GeSiO4 [P3_121]
functional: G₀W₀@r2SCAN
electron energy at the onset of rapid impact ionization from G0W0: 15.3 eV
fast impact ionisation onset E_onset for holes (G₀W₀): 17.9 eV
one-shot GW lifetime of electrons 15 eV above the bottom of the conduction band: 10.7 fs
calculated G₀W₀ QP energy gap taken as input to the ionization rates: 8.11 eV

K4Cu2Te2S [C2/c]
functional: G₀W₀@r2SCAN
electron energy at the onset of rapid impact ionization from G0W0: 6.5 eV
fast impact ionisation onset E_onset for holes (G₀W₀): 9.8 eV
one-shot GW lifetime of electrons 15 eV above the bottom of the conduction band: 0.52 fs
calculated G₀W₀ QP energy gap taken as input to the ionization rates: 3.34 eV

Na3Li3BeS4 [P6_3mc]
functional: G₀W₀@r2SCAN
electron energy at the onset of rapid impact ionization from G0W0: 9 eV
fast impact ionisation onset E_onset for holes (G₀W₀): 11.1 eV
one-shot GW lifetime of electrons 15 eV above the bottom of the conduction band: 0.72 fs
calculated G₀W₀ QP energy gap taken as input to the ionization rates: 5.52 eV